Simulation summary

a shorted capacitor of polar (Pca21) ZrO2 (001) between Re(0001) electrodes, 8 cation planes thick, hcp Re strained to fit the film, abrupt single-domain model, polarization counted from cubic fluorite, planes counted from the interface that the polarization points away from by r2SCAN+rVV10 (remark: not checked against measurements; the electrode is strained by up to 6.0%) → Fermi-level density of states of cation layer 7 0.0049 per eV per cation, Fermi-level density of states of cation layer 8 0.10 per eV per cation
short-circuited IrAl(001)/Al0.67Sc0.33N(0001)/IrAl(001) capacitor with a wurtzite film and Ir-terminated electrodes, 8 cation planes thick, ordered alloy with zigzag chains of the rarer cation, CsCl-type IrAl strained to fit the film, abrupt single-domain model, planes counted from the interface that the polarization points away from by r2SCAN+rVV10 (remark: not checked against measurements; the electrode is strained by up to 5.7%) → Fermi-level density of states of cation layer 7 0.015 per eV per cation, Fermi-level density of states of cation layer 8 0.048 per eV per cation
Hf/o-Hf0.5Zr0.5O2/Hf stack in short circuit ((001)-oriented Pca2_1 film, (0001)-oriented metal), 8 cation planes thick, ordered alloy, hcp Hf strained to fit the film, abrupt single-domain model, polarization counted from cubic fluorite, planes counted from the interface that the polarization points away from by r2SCAN+rVV10 (remark: not checked against measurements; the electrode is strained by up to 5.1%) → Fermi-level density of states of cation layer 7 0.022 per eV per cation, Fermi-level density of states of cation layer 8 0.28 per eV per cation
a shorted capacitor of polar (Pca21) Hf0.5Zr0.5O2 (001) between Si-ended WSi2(001) electrodes, 8 cation planes thick, ordered alloy, tetragonal WSi2 strained to fit the film, abrupt single-domain model, polarization counted from cubic fluorite, polarized from bottom to top, with one O moved from the film's outermost layer into the electrode at the top interface, one per 53 Å², neutral cell, planes counted from the interface that the polarization points away from by r2SCAN+rVV10 (remark: not checked against measurements) → Fermi-level density of states of cation layer 7 0.016 per eV per cation, Fermi-level density of states of cation layer 8 0.18 per eV per cation
a shorted capacitor of tetragonal (P4mm) BaTiO3 (001) between Ir(001) electrodes, 16 cation planes thick, ending in TiO2 below and BaO above, fcc Ir strained to fit the film, abrupt single-domain model, polarized toward the top interface, planes counted from the interface that the polarization points away from by r2SCAN+rVV10 (remark: not checked against measurements) → Fermi-level density of states of cation layer 7 6.6e-06 per eV per cation, Fermi-level density of states of cation layer 8 8.2e-08 per eV per cation, Fermi-level density of states of cation layer 9 1.7e-06 per eV per cation, Fermi-level density of states of cation layer 10 4.5e-08 per eV per cation, Fermi-level density of states of cation layer 11 2.3e-05 per eV per cation, Fermi-level density of states of cation layer 12 1.6e-06 per eV per cation
zero-bias (short-circuit) wurtzite AlN(0001) capacitor with two SrO-terminated SrRuO3(001) contacts, 8 cation planes thick, cubic perovskite SrRuO3 strained to fit the film, abrupt single-domain model, planes counted from the interface that the polarization points away from by r2SCAN+rVV10 (remark: not checked against measurements; an electrode reconstructed) → Fermi-level density of states of cation layer 7 0.00017 per eV per cation, Fermi-level density of states of cation layer 8 0.00088 per eV per cation
a shorted capacitor of wurtzite Al0.67Sc0.33N (0001) between Pt(111) electrodes, 8 cation planes thick, ordered alloy with zigzag chains of the rarer cation, fcc Pt strained to fit the film, abrupt single-domain model, planes counted from the interface that the polarization points away from by r2SCAN+rVV10 (remark: not checked against measurements) → Fermi-level density of states of cation layer 7 0.0099 per eV per cation, Fermi-level density of states of cation layer 8 0.017 per eV per cation
(001)-oriented o-ZrO2 (Pca2_1) between two shorted LaNiO3(001) electrodes terminated by LaO planes, 8 cation planes thick, cubic perovskite LaNiO3 strained to fit the film, abrupt single-domain model, polarization counted from cubic fluorite, planes counted from the interface that the polarization points away from by r2SCAN+rVV10 (remark: not checked against measurements; the electrode is strained by up to 5.7%; an electrode reconstructed) → Fermi-level density of states of cation layer 7 4.9e-05 per eV per cation, Fermi-level density of states of cation layer 8 0.0014 per eV per cation
shorted FeCAP made of (001)-oriented Pca21 Hf0.5Zr0.5O2 and (0001)-oriented, boron-terminated TiB2 electrodes, 8 cation planes thick, ordered alloy, AlB2-type TiB2 strained to fit the film, abrupt single-domain model, polarization counted from cubic fluorite, planes counted from the interface that the polarization points away from by r2SCAN+rVV10 (remark: not checked against measurements) → Fermi-level density of states of cation layer 7 0.0026 per eV per cation, Fermi-level density of states of cation layer 8 0.061 per eV per cation
zero-bias (short-circuit) wurtzite AlN(0001) capacitor with two VO2-terminated SrVO3(001) contacts, 8 cation planes thick, cubic perovskite SrVO3 strained to fit the film, abrupt single-domain model, planes counted from the interface that the polarization points away from by r2SCAN+rVV10 (remark: not checked against measurements; an electrode reconstructed) → Fermi-level density of states of cation layer 7 0.00064 per eV per cation, Fermi-level density of states of cation layer 8 0.0030 per eV per cation
short-circuited TiN(001)/KNbO3(001)/TiN(001) heterostructure with KNbO3 in the tetragonal P4mm phase, 17 cation planes thick, ending in KO, rock-salt TiN strained to fit the film, abrupt single-domain model, polarity named as it started, planes counted from the interface that the polarization points away from by r2SCAN+rVV10 (remark: not checked against measurements; the electrode is strained by up to 6.0%; the film lost most of its polarization as it relaxed) → Fermi-level density of states of cation layer 7 0.0077 per eV per cation, Fermi-level density of states of cation layer 8 0.74 per eV per cation, Fermi-level density of states of cation layer 9 0.012 per eV per cation, Fermi-level density of states of cation layer 10 1.0 per eV per cation, Fermi-level density of states of cation layer 11 0.012 per eV per cation, Fermi-level density of states of cation layer 12 0.81 per eV per cation
short-circuited NbN(111)/Ga0.67Sc0.33N(0001)/NbN(111) capacitor with a wurtzite film and Nb-terminated electrodes, 8 cation planes thick, ordered alloy with zigzag chains of the rarer cation, rock-salt NbN strained to fit the film, abrupt single-domain model, planes counted from the interface that the polarization points away from by r2SCAN+rVV10 (remark: not checked against measurements; the electrode is strained by up to 6.2%) → Fermi-level density of states of cation layer 7 0.027 per eV per cation, Fermi-level density of states of cation layer 8 0.080 per eV per cation
Al/o-Hf0.5Zr0.5O2/Al stack in short circuit ((001)-oriented Pca2_1 film, (110)-oriented metal), 8 cation planes thick, ordered alloy, fcc Al strained to fit the film, abrupt single-domain model, polarization counted from cubic fluorite, planes counted from the interface that the polarization points away from by r2SCAN+rVV10 (remark: not checked against measurements; the electrode is strained by up to 6.9%; an electrode reconstructed) → Fermi-level density of states of cation layer 7 0.023 per eV per cation, Fermi-level density of states of cation layer 8 0.23 per eV per cation
a shorted capacitor of tetragonal (P4mm) PbZr0.5Ti0.5O3 (001) between SrO-ended SrRuO3(001) electrodes, 17 cation planes thick, ending in (Zr,Ti)O2, ordered alloy, cubic perovskite SrRuO3 strained to fit the film, abrupt single-domain model, planes counted from the interface that the polarization points away from by r2SCAN+rVV10 (remark: not checked against measurements) → Fermi-level density of states of cation layer 7 2.6e-07 per eV per cation, Fermi-level density of states of cation layer 8 1.7e-07 per eV per cation, Fermi-level density of states of cation layer 9 1.6e-07 per eV per cation, Fermi-level density of states of cation layer 10 5.7e-08 per eV per cation, Fermi-level density of states of cation layer 11 1.8e-06 per eV per cation, Fermi-level density of states of cation layer 12 1.5e-06 per eV per cation
short-circuited Cr(001)/PbTiO3(001)/Cr(001) capacitor with a tetragonal P4mm film, 17 cation planes thick, ending in PbO, bcc Cr strained to fit the film, abrupt single-domain model, planes counted from the interface that the polarization points away from by r2SCAN+rVV10 (remark: not checked against measurements) → Fermi-level density of states of cation layer 7 0.0014 per eV per cation, Fermi-level density of states of cation layer 8 0.11 per eV per cation, Fermi-level density of states of cation layer 9 0.0010 per eV per cation, Fermi-level density of states of cation layer 10 0.086 per eV per cation, Fermi-level density of states of cation layer 11 0.0011 per eV per cation, Fermi-level density of states of cation layer 12 0.10 per eV per cation
short-circuited IrO2(100)/AlN(0001)/IrO2(100) capacitor with a wurtzite film and O-terminated electrodes, 8 cation planes thick, rutile IrO2 strained to fit the film, single domain, planes counted from the interface that the polarization points away from by r2SCAN+rVV10 (remark: not checked against measurements; an electrode reconstructed; an interface reacted) → Fermi-level density of states of cation layer 7 0.0020 per eV per cation, Fermi-level density of states of cation layer 8 0.0079 per eV per cation